First-principles data

Crystal & Case & Functional & Remark & Adsorption energy with surface reaction, referenced to the gas-phase molecule (exothermic negative) [eV] \\
\hline
OH adsorbed on hydroxylated rutile SnO2(110), with 4.7 terminal OH and 4.7 bridging OH per nm² & coverage 0.78 per nm², reacted: OH2 (with H from the surface, unbound) & RPBE-D3//r2SCAN+rVV10 & not checked against measurements; depends on the slab's thickness; other products may be lower & -0.64 \\